DD-r2SCANH with spin-orbit coupling predicts that monoclinic SrScAlTiO6 (#14) has a calculated VBM–CBM gap of 7.3 eV.
r2SCAN meta-GGA gives the (001) surface of Mn4Os2Zn2C (P4/mmm) a surface energy of 1.6 J m-2.